Within r2SCAN meta-GGA, the (Lu_Hf + Zr_Hf) complex in monoclinic hafnium(IV) oxide (space group P2_1/c) (charge -1) is found to have a Bader charge of one O atom 0.7 Å from the defect center of -1.31 e, a Bader charge of one O atom 2.4 Å from the defect center of -1.31 e, a mean QTAIM charge q(O) of 2 atoms 2.5 Å from the centre of the defect of -1.33 e, a Bader charge of one Hf atom 2.7 Å from the defect center of 2.65 e, a partial charge q from Bader analysis of one O atom 2.9 Å away from the defect center, the lower in signed value of 2 types there of -1.36 e and a Bader charge on a single O atom at 2.9 Å from the defect centre, the higher of 2 distinct values there of -1.30 e.